Compound, Case, Functional, Remark, Fermi-level-referenced Al 2p binding energy (calibrated with one measured line) [eV]
amorphous HfO2 layer between (001)-oriented Ti3AlC electrodes, Al atom (bonded to 1 O at 1.90 Å and 7 Ti at 2.61 to 3.11 Å; 3.2 Å from the defect's centre; in the electrode's outer plane) at Al on Hf's site (2.9 Å into the amorphous HfO2 from the electrode's outer plane) in a stack, r2SCAN ΔSCF, atoms' shifts narrowly missed their lab check; one small model of the interface; includes a wider rearrangement of the stack; the stack's own moments are left out, 72.52